formula	space group	case	method	remark	result
Rb2MnFeC6N6	Fm-3m	-1% uniaxial strain along [111]	r²SCAN-L	-	average DOS within approximately ±0.4 eV of the Fermi level 0.257 states/eV per atom; near-E_F spin polarization -99.05 %; largest local spin magnetic moment μ_spin 0.936 μB
Ti4GeN2	No. 63	-	PBEsol	-	average DOS within approximately ±0.4 eV of the Fermi level 0.489 states/eV per atom
Y3As2Bi	P-3m1	P-3m1 order with 33% unlike pairs	PBEsol	-	average DOS within approximately ±0.4 eV of the Fermi level 0.240 states/eV per atom
Ag2Al	No. 62	-	SG4	-	average DOS within approximately ±0.4 eV of the Fermi level 0.253 states/eV per atom
MoW3Te8	Pm	-	BEEF-vdW	-	average DOS within approximately ±0.4 eV of the Fermi level 0.282 states/eV per atom
Mo3VSe4Te4	No. 6	uniaxial [010] strain of -3%	OFR2	-	average DOS within approximately ±0.4 eV of the Fermi level 0.403 states/eV per atom
Mo3W3Sn2	R-3	-	HSE12	-	average DOS within approximately ±0.4 eV of the Fermi level 0.404 states/eV per atom
CrCoPt6	No. 99	biaxially strained by -1% in the (001) plane	r²SCAN+rVV10	-	average DOS within approximately ±0.4 eV of the Fermi level 0.984 states/eV per atom; largest local spin magnetic moment μ_spin 3.220 μB
MnPd4CuGa2	No. 123	at p = 3 GPa	PBEsol	-	average DOS within approximately ±0.4 eV of the Fermi level 0.402 states/eV per atom; largest local spin magnetic moment μ_spin 3.680 μB
Ir6CdAl5	Cmmm	-	MS-B86bl	-	average DOS within approximately ±0.4 eV of the Fermi level 0.156 states/eV per atom
LiScPdGe	No. 215	-	r2SCAN	-	average DOS within approximately ±0.4 eV of the Fermi level 0.441 states/eV per atom
Pt3O4	No. 223	uniaxial [001] strain of -0.5%	PBEsol	doubtful	average DOS within approximately ±0.4 eV of the Fermi level 0.668 states/eV per atom
Ta4IrAg3Al4	No. 38	at p = 10 GPa	TASK	-	average DOS within approximately ±0.4 eV of the Fermi level 0.447 states/eV per atom
Mg3Y3RhCuZn	P-62c	-	r2SCAN	-	average DOS within approximately ±0.4 eV of the Fermi level 0.680 states/eV per atom
Mn7Ga2O6	No. 12	-	r2SCAN	-	average DOS within approximately ±0.4 eV of the Fermi level 0.360 states/eV per atom; near-E_F spin polarization 39.48 %; largest local spin magnetic moment μ_spin 3.953 μB
Zn2AgS4	Fd-3m	-	LDA	-	average DOS within approximately ±0.4 eV of the Fermi level 0.846 states/eV per atom
C12H4Sb2Se2	P-1	-	HSE06+D3(BJ)	-	average DOS within approximately ±0.4 eV of the Fermi level 0.086 states/eV per atom
MnFe11Pt2Pd2	Amm2	-2.4% biaxial strain in the (100) plane, other dimensions held	PBEsol	-	average DOS within approximately ±0.4 eV of the Fermi level 1.230 states/eV per atom; near-E_F spin polarization -17.09 %; largest local spin magnetic moment μ_spin 2.982 μB; strain energy per atom 20.41 meV per atom; average in-plane stress (σ_xx + σ_yy)/2 (tensile > 0) -11.04 GPa
Sc4SbS2	No. 63	biaxially strained by -1.5% in the (001) plane	HSE06	-	average DOS within approximately ±0.4 eV of the Fermi level 0.392 states/eV per atom; strain energy per atom 4.278 meV per atom; average in-plane stress (σ_xx + σ_yy)/2 (tensile > 0) -2.342 GPa
BaMg6Ag4	P-6m2	-	vdW-DF-cx	-	average DOS within approximately ±0.4 eV of the Fermi level 0.535 states/eV per atom
Y7Ni2TeSe	No. 44	uniaxial [001] strain of -0.5%	SOGGA	doubtful: the average over energy may be far from the value at the Fermi level itself, and can even change the other way	average DOS within approximately ±0.4 eV of the Fermi level 0.936 states/eV per atom
Co5Pt2Pd	R3m	spins ferromagnetic	PBEsol	-	average DOS within approximately ±0.4 eV of the Fermi level 1.050 states/eV per atom; near-E_F spin polarization -61.99 %; largest local spin magnetic moment μ_spin 1.873 μB
Ba6Bi3Se2	No. 139	-	AM05	-	average DOS within approximately ±0.4 eV of the Fermi level 0.374 states/eV per atom
SrBi4O6Br2	No. 139	-	optB86b-vdW	-	average DOS within approximately ±0.4 eV of the Fermi level 0.164 states/eV per atom
Y3Co7Ni2	No. 166	-	PBEsol	-	average DOS within approximately ±0.4 eV of the Fermi level 1.234 states/eV per atom; near-E_F spin polarization -46.85 %; arithmetic mean of the Voigt and Reuss shear moduli 49.50 GPa; Young's modulus (Voigt–Reuss–Hill average) 133.2 GPa; c11 209.6 GPa; c12 123.9 GPa
In3B3As4Sb2	No. 156	-	r2SCAN	-	average DOS within approximately ±0.4 eV of the Fermi level 0.145 states/eV per atom
NbSeS	No. 164	P-3m1 ordered phase, 25% dissimilar pairs	r²SCAN+D3(BJ)	-	average DOS within approximately ±0.4 eV of the Fermi level 0.534 states/eV per atom
In4SnSb2Se	No. 39	-	PBEsol	-	average DOS within approximately ±0.4 eV of the Fermi level 0.106 states/eV per atom; energy relative to the ordered I-42m structure 12.59 meV per atom
PdNi	No. 63	spin polarization neglected	LAK	-	average DOS within approximately ±0.4 eV of the Fermi level 2.095 states/eV per atom
Cu7S5SeTe	No. 160	at p = 6 GPa	r2SCAN	-	average DOS within approximately ±0.4 eV of the Fermi level 0.680 states/eV per atom
ZrNbAg6	No. 38	-	HSE06	-	average DOS within approximately ±0.4 eV of the Fermi level 0.500 states/eV per atom
FePt2	No. 141	ferromagnetic order	HSE12s	doubtful: the run may have ended in a false, metastable or unconverged electronic or spin state	average DOS within approximately ±0.4 eV of the Fermi level 0.374 states/eV per atom; near-E_F spin polarization -9.77 %